DFT results

HSE06 predicts that the F–S complex (F$_{\mathrm{i}}$–S$_{\mathrm{O}}$) in monoclinic HfO$_{2}$ in P2$_{1}$/c (remark: S_O–F_i(+6) can rearrange into a lower defect; S_O–F_i(+6) may not be converged; S_O–F_i can rearrange into a lower defect; shallow levels aren't counted) has a highest thermodynamically stable charge state of 6 e.
HSE06 gives the F–B complex (F$_{\mathrm{i}}$–B$_{\mathrm{C}}$) in 4H-SiC (remark: B_C–F_i(+4) may not be converged; shallow levels aren't counted) a highest thermodynamically stable charge state of 4 e.
HSE06 gives a N dopant on an O site (N$_{\mathrm{O}}$) in corundum (Al$_{2}$O$_{3}$) (remark: N_O(+4) may not be converged; shallow levels aren't counted) a highest thermodynamically stable charge state of 4 e.
HSE06 gives the H–F complex (H$_{\mathrm{i}}$–F$_{\mathrm{O}}$) in baddeleyite (ZrO$_{2}$) (remark: shallow levels aren't counted) a highest thermodynamically stable charge state of 2 e and a lower limit of the stable charge-state range of 0 e.
HSE06 predicts that the vacancy–Ga complex (V$_{\mathrm{N}}$–Ga$_{\mathrm{Al}}$) in AlN (remark: shallow levels aren't counted) has a highest thermodynamically stable charge state of 3 e and a lower limit of the stable charge-state range of -2 e.
HSE06 gives the Zn–Al complex (Zn$_{\mathrm{Ga}}$–Al$_{\mathrm{Ga}}$) in GaN (remark: shallow levels aren't counted) a highest thermodynamically stable charge state of 0 e and a lower limit of the stable charge-state range of -1 e.
HSE06 gives the O–Ti complex (O$_{\mathrm{i}}$–Ti$_{\mathrm{Ga}}$) in monoclinic Ga$_{2}$O$_{3}$ (remark: shallow levels aren't counted) a highest thermodynamically stable charge state of 2 e and a lower limit of the stable charge-state range of -1 e.
HSE06 predicts that the Cu–Zn complex (Cu$_{\mathrm{i}}$–Zn$_{\mathrm{Si}}$) in Si (remark: shallow levels aren't counted) has a highest thermodynamically stable charge state of 1 e and a lower limit of the stable charge-state range of -1 e.